First-principles data

- LiNi2Au9 (space group P-3m1, no. 164): MACE-MPA-0 (machine-learned potential) mean atomic volume 17 Å³ per atom
- BS (space group Fm-3m, no. 225): rev-vdW-DF2 mean atomic volume 11 Å³ per atom